Simulation summary

## Ti3Mo3Ge2Si (P-62m), (10-10) surface, 12.0 Å film
DFT (PBEsol) results
work function: 4.3 eV

## Y2CuGa (No. 225), (110) surface, film 7.4 angstroms in thickness
optB88-vdW results
work function: 3.9 eV

## La2Y2Ge2O (No. 139), (100) surface, film 6.8 angstroms in thickness
r²SCAN+D3(BJ)-ATM results
work function: 3.1 eV

## Y3C, (11-20) film, about 7 Å thick
DFT (r2SCAN) results
work function: 2.8 eV